Computed values

At the rev-vdW-DF2 level, RuCp2 on bare Ir(111) (coverage 0.98 per nm², reacted: split into RuC10H8 (on Ir) and 2 × H (on Ir), 2 C-H bonds opened) (remark: the same calculation in r2SCAN+rVV10 missed its lab check; other products may be lower) shows a reactive adsorption energy relative to the gas-phase molecule (negative = exothermic) of -2.20 eV.
According to CCSD(T)//PBE0-D3(BJ), the gas-phase reaction BHBr2 → BBr2 + H (remark: not checked against measurements) has an enthalpy of reaction at 298 K of 432.2 kJ/mol.
At the HSE06 on r²SCAN geometries level, an O atom (bonded to 1 In, 1 Ga and 2 Zn; to 1 Ga and 2 Zn without the defect; 2.44 Å from the defect) at interstitial H (charge -1; as H on metal; nearest metals Ga at 1.6 Å, Ga at 2.4 Å, Zn at 2.4 Å, Zn at 2.9 Å and In at 3.2 Å) in amorphous mixed oxide of indium, gallium and zinc in the atomic proportions 5:1:6 (remark: such values missed their lab check; a learned potential made the glass; usually not the lowest form at this charge) shows a ¹⁷O quadrupolar coupling constant C_Q of -3.46 MHz.
At the rev-vdW-DF2 level, C2H2 on the (0001) surface of ruthenium shows a shortest interfacial C–Ru bond, adsorbate C to surface Ru of 2.14 angstrom, an adsorbate C–H bond length of 1.10 angstrom and a C–C bond length in the adsorbate of 1.43 angstrom.